Computed values

[r2SCAN+U+rVV10 shifted to the HSE06 gap] Mn5TiO12 [C2/m]: refractive index extrapolated to infinite wavelength = 2.45, high-frequency dielectric constant ε_∞ = 5.98, refractive index n (λ = 589 nm) = 2.59, static electronic birefringence = 0.513, birefringence Δn at 589 nm = 0.592, Abbe coefficient = 13
[r2SCAN+rVV10 shifted to the HSE06 gap] Au₂GeTe₂ [P2₁/c, #14]: refractive index extrapolated to infinite wavelength = 4.24, high-frequency dielectric constant ε_∞ = 18.0, refractive index n (λ = 589 nm) = 3.88, static electronic birefringence = 0.665, birefringence Δn at 589 nm = 0.718, E_onset (direct absorption, α = 1/μm) = 0.78 eV